First-principles data

Pt$_{3}$Ti, (100)-oriented slab, about 8 Å thick; DFT (r2SCAN); electron work function 4.88 eV